## W₂TiSi₂C₅ in #156, Al dopant on a Si site (Al_{Si}) (site 2 of 2), 1-in-8 replacement
r2SCAN+SOC results
D(E) averaged from about 0.4 eV below to about 0.4 eV above EF: 0.349 states/eV per atom

## YRhAu₂ in #139, neutral Y on the Au site (Y_{Au}), 36 atoms per supercell
DFT (PBEsol) results
D(E) averaged from about 0.4 eV below to about 0.4 eV above EF: 0.338 states/eV per atom

## Fe4GaAl3 in Pmmm, Co substituting for Fe (next to 8 Al), 1 in 16
SOGGA results
D(E) averaged from about 0.4 eV below to about 0.4 eV above EF: 1.048 states/eV per atom
spin polarization near the Fermi level: -56.40 %
net magnetic moment of the simulation cell (spin only): 10.24 μB
maximum spin magnetic moment on a single atom: 1.007 μB

## MgTi₄S₈ in #166
LDA (VWN) results
D(E) averaged from about 0.4 eV below to about 0.4 eV above EF: 0.507 states/eV per atom

## FeCoSi in #189
HSEsol results
D(E) averaged from about 0.4 eV below to about 0.4 eV above EF: 0.251 states/eV per atom
spin polarization near the Fermi level: -24.94 %
maximum spin magnetic moment on a single atom: 2.782 μB

## Sc₂C in #164, O dopant on a C site (O_{C}), 1-in-9 replacement
HISS results
D(E) averaged from about 0.4 eV below to about 0.4 eV above EF: 0.560 states/eV per atom

## MnAsSe₄, Ti dopant on a Mn site (Ti_{Mn}) in a sheet, 25% Ti-doped
GAM results
D(E) averaged from about 0.4 eV below to about 0.4 eV above EF: 0.329 states/eV per atom
spin polarization near the Fermi level: 13.26 %
net magnetic moment of the simulation cell (spin only): 6.796 μB
maximum spin magnetic moment on a single atom: 3.089 μB

## Hf6GeAs2 in P31m, neutral As vacancy, 27-atom cell
WC results
D(E) averaged from about 0.4 eV below to about 0.4 eV above EF: 0.541 states/eV per atom